According to DFT (PBE), an isolated sheet of VSe2 (+1% biaxial strain in its plane) has a largest spin moment on one atom of 1.015 μB, an energy relative to the unstrained cell of 2.053 meV/atom and a mean in-plane stress, positive in tension of 1.065 N/m.

According to DFT (r2SCAN), MgFeBO4 (Pnma) has a largest spin moment on one atom of 4.140 μB.